PdGa (space group Pm-3m); AM05; calculated band gap 0.00 eV
Mg4RhAg (space group P4/mmm), at 4.5 gigapascals; PBEsol+DMFT; calculated band gap 0.00 eV